formula, symmetry, system, functional, result
C14H16Cu2N8S4, P-1, -, r²SCAN+rVV10, largest on-site spin moment 0.510 Bohr magnetons
C10H24P2O4, C2/m, +2% uniaxial strain along [001], RS-DDH, calculated VBM–CBM gap 6.8 eV